Crystal  Functional  log10 of the forward rate constant in s⁻¹ at 200 °C  log10 of the forward rate constant in s⁻¹ at 300 °C  log10 of the forward rate constant in s⁻¹ at 400 °C  log10 of the reverse rate constant in s⁻¹ at 300 °C, per site at unit coverages
surface reaction cyclo[C(CCH)CCHCHCHCH](ads) → cyclo[C(C)CCHCHCHCH](ads) + CH(ads) on Ru(101̄5)  harmonic transition-state theory on RPBE//rev-vdW-DF2  2.7  4.6  5.8  1.3